| crystal | space group | system | method | remark | result |
|---|---|---|---|---|---|
| Ba7Bi(BO3)6 | #148 | - | r2SCAN shifted to the HSE06 gap | - | calculated excess of the optical onset over the energy gap 0.08 eV; direct-transition absorption onset at α = 10 × 10⁴ cm⁻¹ 1.68 eV; direct absorption coefficient at 589 nm 9.8 per μm; ideal PCE at 0.5 μm absorber thickness (direct transitions only) 16.7 % |
| BaHg2F8 | I422 | - | r2SCAN shifted to the HSE06 gap | - | direct-transition absorption onset at α = 10 × 10⁴ cm⁻¹ 3.67 eV |
| Ni2Pd6Pt | #12 | - | r2SCAN + spin-orbit coupling | - | magnetocrystalline anisotropy constant 0.15 MJ/m³; MCA energy 0.059 meV per magnetic atom |
| Fe5Sb4 | #44 | - | r²SCAN | - | d ln M/d ln V 0.82 |
| Ni2IrSb | P4/mmm | - | r²SCAN | - | unsigned quadrupole coupling constant (QCC) of Ir 454 MHz; highest ν_NQR(Ir) 227 MHz |
| ZnMnTe2 | #115 | - | r2SCAN+rVV10 | - | Zn RMS displacement per axis at 298 K 0.138 Å; Mn RMS displacement per axis at 298 K 0.137 Å; Te RMS displacement per axis at 298 K 0.124 Å |
| TiF2 | Pc | - | r2SCAN+U+rVV10 | - | net magnetization 0.0 μB per atom |
| CaLaPdPt | #38 | - | r²SCAN | - | electric field gradient (EFG) Vzz at platinum nuclei -17.7 ×10²¹ V/m²; platinum electric field gradient (EFG) asymmetry parameter 0.44 |
| K3CeCd2O6 | #12 | - | r²SCAN | - | E_above_hull 66 meV/atom; cohesion energy 4.01 eV atom⁻¹; density 5.07 g/cm3 |
| FeIr | #141 | - | r2SCAN + spin-orbit coupling | - | orbital moment μL of Fe for spins parallel to [0 1 −0.60] 0.091 μB; orbital moment μL of Ir for spins parallel to [0 1 −0.60] 0.058 μB; mL(Ir) with spins along the a direction 0.036 μB |
| NbO(AsO4) | #85 | Pr at the Nb position (Pr_{Nb}), at the defect's most favorable μ limit | r2SCAN with HSE06 band edges | - | formation energy E_f of the defect with charge +1 for a Fermi level at the top of the valence band 4.33 eV; formation energy E_f of the defect with charge -1 for a Fermi level at the top of the valence band 7.34 eV; formation energy E_f of the defect with charge -2 for a Fermi level at the top of the valence band 9.29 eV |
| ZrSiO4 | #141 | F-F pair (F_{O}–F_{O}) | HSE | - | metastable (2+/+) double donor level above the valence band 5.25 eV; metastable (2+/+) double donor level below the conduction band 1.22 eV |
| CuAlGeS4 | #82 | - | r²SCAN | - | Cu RMS displacement per axis at 298 K 0.118 Å; Al RMS displacement per axis at 298 K 0.093 Å; Ge RMS displacement per axis at 298 K 0.085 Å; S RMS displacement per axis at 298 K 0.094 Å |
| Fe2NiZn | #99 | - | r2SCAN + spin-orbit coupling | - | magnetocrystalline anisotropy constant 0.32 MJ/m³; MCA energy 0.047 meV per magnetic atom; magnetocrystalline anisotropy field μ₀H_A 0.54 T; magnetic hardness parameter κ 0.43; theoretical maximum energy product 405 kJ/m³ |
| FeGa2(PO4)3 | #5 | calculated at 300 K | r2SCAN+U | - | phononic part of the thermal conductivity for heat flow along the crystallographic a axis 3.0 W m-1 K-1; lattice contribution to the b-axis thermal conductivity 3.0 W m-1 K-1; lattice thermal conductivity along the c axis 4.6 W m-1 K-1 |
| Sr2SnS3F2 | #62 | free carriers (electrons) | HSE06 + spin-orbit coupling | - | thermopower at 300 K for a doping level of 1e+18 cm⁻³ -453 μV/K; thermopower at 300 K for a doping level of 1e+19 cm⁻³ -260 μV/K; thermopower at 300 K for a doping level of 1e+20 cm⁻³ -105 μV/K; thermopower at 300 K for a doping level of 1e+21 cm⁻³ -25 μV/K |
| Sc4RuIr2 | #166 | Mössbauer hyperfine parameters of 193Ir | r²SCAN | - | iridium quadrupole splitting Δ -0.11 mm/s; electric field gradient (EFG) Vzz at iridium nuclei -0.72 ×10²¹ V/m²; iridium electric field gradient (EFG) asymmetry parameter 0.00 |
| KV2O4(IO3)3 | #46 | using the r²SCAN-relaxed structure | evGW0 | - | calculated minimum vertical gap between the valence and conduction bands 3.53 eV |
| Al0.6875In0.3125N/gallium nitride heterojunction on GaN(10−10) | - | - | HSE06 + spin-orbit coupling | this method failed a lab check: barrier for holes | valence band offset of the first layer with respect to the second layer -0.190 eV |
| NaAgZnF4 | #74 | antisite Zn on the Na sublattice (Zn_{Na}), at the defect's most favorable μ limit | r2SCAN with HSE06 band edges | further charges may be stable | formation energy E_f of the defect with charge +1 for a Fermi level at the top of the valence band -1.12 eV |
| Lu3Ir2Ge3 | #63 | - | r²SCAN | - | electric field gradient (EFG) Vzz at iridium nuclei 26.4 ×10²¹ V/m²; iridium electric field gradient (EFG) asymmetry parameter 0.05; unsigned quadrupole coupling constant (QCC) of Ir 521 MHz; highest ν_NQR(Ir) 260 MHz |
| sulvanite-type Cu3NbS4 | - | Mn at the Nb position (Mn_{Nb}), at the defect's most favorable μ limit | r2SCAN with HSE06 band edges | further charges may be stable | defect formation energy E^f for a mid-gap Fermi level 0.34 eV |
| Ag2Ti4O9 | C2/m | Al on Ti's site, site 4i at 0.3 0 0.61, in equilibrium with the phases into which the crystal would decompose | r2SCAN with HSE06 band edges | further charges may be stable | defect formation energy E^f for a mid-gap Fermi level -0.33 eV |
| Bi3IrO7 | #63 | - | r²SCAN | - | electric field gradient (EFG) Vzz at iridium nuclei 10.3 ×10²¹ V/m²; iridium electric field gradient (EFG) asymmetry parameter 0.99; unsigned quadrupole coupling constant (QCC) of Ir 203 MHz; highest ν_NQR(Ir) 117 MHz |
| BaTaNiS3 | #11 | - | r²SCAN | - | n(Ba 5p) per atom summed over filled states 6.0; centroid of the occupied Ba 5p PDOS (E_VBM = 0) -13.91 eV; n(Ni 3d) per atom summed over filled states 8.9; centroid of the occupied Ni 3d PDOS (E_VBM = 0) -1.86 eV; n(Ta 5d) per atom summed over filled states 3.9; n(S 3p) per atom summed over filled states 4.8 |
| RbCdZrF7 | #63 | free carriers (electrons) | r2SCAN + spin-orbit coupling | - | thermopower at 300 K for a doping level of 1e+21 cm⁻³ -1 μV/K |
| Cu2BeGeS4 | #121 | neutral Be vacancy defect (Vac_{Be}), Be-rich chemical potentials | r²SCAN | ends as Cu on Be's site beside a vacancy of Cu | E_f 1.9 eV |
| Ca2V3O8 | #12 | - | GW (G0W0@r2SCAN) | - | calculated minimum vertical gap between the valence and conduction bands 1.38 eV; calculated band gap including spin-orbit coupling 1.21 eV |
| LaS2 | #62 | - | HSE06 + spin-orbit coupling | - | intrinsic carrier concentration at 600 K 2.3e+14 cm^-3 |
| NaFe2Br8 | #2 | - | r2SCAN+U+rVV10 | - | electric field gradient (EFG) Vzz at sodium nuclei 0.23 ×10²¹ V/m²; sodium electric field gradient (EFG) asymmetry parameter 0.29; unsigned quadrupole coupling constant (QCC) of Na 0.573 MHz; highest ν_NQR(Na) 0.291 MHz; electric field gradient (EFG) Vzz at iron nuclei 2.59 ×10²¹ V/m²; iron electric field gradient (EFG) asymmetry parameter 0.26 |
| Ba2Ti2F11 | #154 | - | r2SCAN+U shifted to the HSE06 gap | - | ideal PCE at 0.5 μm absorber thickness (direct transitions only) 1.3 % |
| CaScRuO6 | #163 | - | HSE | - | calculated VBM–CBM gap 0.9 eV |